r²SCAN predicts that MgZnGe2O6 (C2/c) has a C44 of 82.4 GPa, a C55 of 51.3 GPa, a C66 of 53.9 GPa, a C15 of 40.9 GPa, a C25 of 32.9 GPa and a C35 of 18.6 GPa.

r²SCAN gives MgZrTi (P4/nmm) a C11 of 137 GPa, a C12 of 35.8 GPa, a C13 of 43.4 GPa, a C33 of 127 GPa, a C44 of 52.2 GPa and a C66 of 0.3 GPa.

r2SCAN+rVV10 gives AsN (Cm) a C11 of 75.3 GPa, a C12 of 15.0 GPa, a C13 of 3.2 GPa, a C22 of 74.3 GPa, a C23 of 3.2 GPa and a C33 of 9.6 GPa.

r2SCAN+rVV10 gives CsAmS2 (R-3m) a C11 of 76.1 GPa, a C12 of 20.3 GPa, a C13 of 27.1 GPa, a C33 of 78.9 GPa, a C44 of 23.0 GPa and a C14 of 9.6 GPa.